Computed values

According to r2SCAN+rVV10 with HSE06 band edges, the WTeS/PtSeTe vdW heterojunction (remark: this method failed a lab check: barrier for holes) has a valence band offset (PtSeTe relative to WTeS) of 1.08 eV. At the r2SCAN+rVV10 with HSE06 band edges level, the WSSe/zirconium disulfide vdW heterojunction (remark: this method failed a lab check: barrier for holes) shows a valence band offset (ZrS2 relative to WSSe) of -1.71 eV. According to r2SCAN+rVV10 with HSE06 band edges, the hafnium diselenide/PtSeTe vdW heterojunction (remark: unreliable, as it has next to no gap; this method failed a lab check: barrier for holes) has a valence band offset (PtSeTe relative to HfSe2) of 0.933 eV.